tetragonal TiPbO3, +2% equibiaxial strain in (110), other strain components zero
functional: mBJ
remark: doubtful
effective mass of electrons: 1.19 m₀

tetragonal CrRb3F6 (I4/mmm)
functional: DFT (PBEsol)
remark: doubtful
effective mass of electrons: 1.20 m₀

27R-SiC, uniaxial strain ∥ [1-100]: +2%, transverse dimensions constant
functional: DFT (PBEsol)
effective mass of electrons: 0.39 m₀
experiment: unstrained SiC (alpha, wurtzite, P63mc): electron mass 0.6 m_e (300 K)

orthorhombic AlInZnO4 (Imma), uniaxial strain ∥ [010]: -4.5%, transverse dimensions constant
functional: DFT (PBEsol)
effective mass of electrons: 0.27 m₀

trigonal Mo2S3Se (P3m1), +3% equibiaxial strain in (0001)
functional: DFT (PBEsol)
remark: doubtful: the gap is so narrow that the bands may be inverted
effective mass of electrons: 0.58 m₀

alpha-AlNaO2, uniaxial [1-100] strain of -0.5%
functional: revPBE
effective mass of electrons: 0.39 m₀

MoO2Br2 (Cc), +4.5% shear strain between [001] and [010]
functional: DFT (LDA)
effective mass of electrons: 0.60 m₀

hexagonal Pb3SnBr8 (P-6m2)
functional: DFT (LDA)
effective mass of electrons: 0.78 m₀

monoclinic SnCdGe2O7 (C2), -2.4% equibiaxial strain in (001), other strain components zero
functional: DFT (PBEsol)
effective mass of electrons: 0.26 m₀

trigonal Pb2Cd4S3Se3 (P3m1)
functional: PBEsol+U
effective mass of electrons: 0.28 m₀

SnZrS4, freestanding sheet, in-plane εxx = εyy = -0.5%
functional: DFT (PBE)
remark: doubtful: the gap is so narrow that the bands may be inverted
effective mass of electrons: 0.37 m₀

MgLaInO4 (I4mm)
functional: DFT (r2SCAN)
effective mass of electrons: 0.32 m₀

monoclinic VMgAsO6 (Cm)
functional: DFT (LDA)
effective mass of electrons: 2.75 m₀

tetragonal ScLaCaO4 (I4mm)
functional: DFT (PBE)
effective mass of electrons: 0.70 m₀

rhombohedral LuNaS2 (R-3m), shear strain of +3.6% between the [1-100] and [11-20] directions
functional: DFT (LDA)
remark: doubtful
effective mass of electrons: 0.45 m₀

monoclinic SnSiO4 (C2)
functional: RPBE
effective mass of electrons: 0.65 m₀